Computed values

Task: estimate the RPBE//rev-vdW-DF2 result for H2(ad) on a Ru(0001) slab preloaded with 1.3 C5H4Et groups per nm² (simulation cell of 1.59 nm² in the surface plane) (remark: the same calculation in rev-vdW-DF2 missed its lab check on clean surfaces; an adsorbed state may be short-lived).
Answer: adsorption energy (negative if bound) -0.26 eV

Q: What does PW6B95-D3(BJ)//ωB97X-D3(BJ) give for GeCl4 + SiH2Cl2 → GeHCl3 + SiHCl3 (gas-phase ligand exchange) (remark: not checked against measurements)?
A: The reaction enthalpy at 298 K is -34.8 kJ/mol.

Q: What does ωB97M-V//ωB97X-D3(BJ) give for gaseous ScF2⁻ (anion of: scandium difluoride)?
A: The ground-state spin multiplicity is 1.

Task: estimate the DD-PBE0 on HSE06 geometries result for Mo on Hf's site in monoclinic HfO2 (space group P21/c) (charge -2, spin 1, about C1 symmetry, nucleus: O with 2 Hf at 2.01 to 2.03 Å and 1 Mo at 2.06 Å, 2.06 Å from the atom with the most spin) (remark: this charge is never the stable one).
Answer: isotropic ¹⁷O hyperfine coupling a 0.17 MHz, axial ¹⁷O hyperfine coupling b (A∥ = a + 2b) 2.81 MHz, quadrupole coupling eQVzz/h of ¹⁷O 1.43 MHz and net spin on the atom (in its Voronoi cell) 0.077 electrons

Q: What does r²SCAN+rVV10 give for a shorted capacitor of polar (Pca21) ZrO2 (001) between NiO2-ended LaNiO3(001) electrodes (8 cation planes thick, cubic perovskite LaNiO3 strained to fit the film, abrupt single-domain model, polarization counted from cubic fluorite) (remark: not checked against measurements)?
A: The lower principal strain of the electrode to fit the film (positive if tensile) is -5.7 % and the higher principal strain of the electrode to fit the film (positive if tensile) is -1.8 %.

Task: estimate the LAK on r²SCAN geometries result for an In atom (bonded to 6 O at 2.12 to 2.27 Å) in amorphous form of InGaZnO4 (quenched sample no. 8, free of defects) (remark: such values missed their lab check, which had only other elements; a learned potential made the glass).
Answer: quadrupole coupling C_Q of ¹¹⁵In -166 MHz

Q: What does B2GP-PLYP-D3(BJ)//ωB97X-D3(BJ) give for the gas-phase dissociative ionization e⁻ + Si(tBu)F2 → Si(tBu)F⁺ + F + 2 e⁻ (remark: not checked against measurements)?
A: The thermochemical threshold energy at 0 K is 13.23 eV.

Task: estimate the LAK on r²SCAN geometries result for a Ga atom (bonded to 5 O; 3.89 Å from the defect) at an O vacancy (charge +2; the missing O was bonded to 3 In and 1 Ga; nearest metals Ga at 2.1 Å, In at 2.2 Å, In at 2.6 Å, In at 2.6 Å and Ga at 3.3 Å) in amorphous In-Ga oxide (In:Ga = 2:1) (remark: such values missed their lab check; a learned potential made the glass).
Answer: quadrupole coupling C_Q of ⁷¹Ga 11.8 MHz

Task: estimate the rev-vdW-DF2//r²SCAN+rVV10 result for the reaction Si* + F* + Hacac(g) → Si(acac)* + HF(g) at a top Si atom (originally bonded to 3 N and 1 F) on β-Si3N4(0001) surface terminated with 6.0 F and 6.0 NH per nm² (lateral cell area of 1.50 nm²) (remark: not checked against measurements).
Answer: reaction energy of the ligand's uptake 0.62 eV

Q: What does HSE06 on r²SCAN geometries give for an O atom (bonded to 3 In and 1 Ga; 3.36 Å from the defect) at interstitial H (charge +1; as a hydroxyl; nearest metals In at 2.4 Å, In at 2.8 Å, Zn at 2.8 Å, In at 2.8 Å and In at 2.9 Å) in amorphous In-Ga-Zn oxide (In:Ga:Zn = 3:1:1) (remark: such values missed their lab check; a learned potential made the glass)?
A: The quadrupole coupling C_Q of ¹⁷O is 1.73 MHz.

Q: What does optB88-vdW//rev-vdW-DF2 give for the Rh2Si (101) surface (space group Pnma, no. 62) (outer planes as cut: Si/Rh/Rh/Si at depths of 0.0/0.4/1.2/1.5 Å, axes: 5.5 × 3.9 × 7.4 Å) (remark: not checked against measurements)?
A: The work function is 4.83 eV.

Task: estimate the PBEsol at r²SCAN's lattice result for O at an interstitial site complexed with a substitutional P impurity at the Si site (O_i–P_Si) in 4H-silicon carbide (4H polytype, charge +1, C1 symmetry, local vibrational mode: the 3rd highest of 3 found about its light atoms, mostly of atoms other than the defect's O and P, in a phonon gap) (remark: its lab check passed, but had no case like this; the defect has a further local mode, which wasn't calculated).
Answer: harmonic wavenumber 692 cm-1